With r²SCAN+rVV10, we obtain for a C atom (bonded to 2 H, C and Ga, and to Al of the surface) of intact adsorbed GaEt3 on pristine AlN(10-10) (areal coverage of 1.08 per square nanometer) (remark: at best metastable, as a reacted form is lower) a shortest bond length C-H of 1.10 Å, a longest bond length C-H of 1.11 Å, a bond length C-C of 1.54 Å, a bond length C-Ga of 2.31 Å, a bond length C-Al (to the surface) of 2.14 Å and a height above the adsorbate-free surface's top heavy atom of 2.0 Å.

With r²SCAN+rVV10, we obtain for a C atom (in a molecule with no bond to the surface; bonded to 3 H and O) of intact adsorbed SiMe3(OMe) on Ru(0001), with a quarter layer of O in hcp hollows (2×2) (coverage 0.99 per nm²) a shortest bond length C-H of 1.09 Å, a longest bond length C-H of 1.10 Å, a bond length C-O of 1.43 Å and a height above the adsorbate-free surface's top heavy atom of 1.9 Å.

Calculations on a C atom (in C8H24N4Ta; bonded to 3 H and N; one of 8 alike) of the adsorbed product of the step Ge-H* + Ta(NMe2)5 → Ge-Ta(NMe2)4* + HNMe2 on Ge(100)-(2×1):H with H–Ge–Ge–H dimers (areal coverage of 0.78 per square nanometer) with r²SCAN+rVV10 (remark: the product may have lower forms) yield a shortest bond length C-H of 1.09 Å, a longest bond length C-H of 1.10 Å, a bond length C-N of 1.45 Å and a height above the adsorbate-free surface's top heavy atom of 3.8 Å.